According to RPBE, N dopant in an interstitial position at the Σ5 [001](310) symmetric tilt grain boundary in RhAl of CsCl type (1 solute atom per 0.84 nm²) (remark: not checked against measurements) has a lowest segregation energy relative to an interstitial site in bulk RhAl (negative = favored) of -2.44 eV.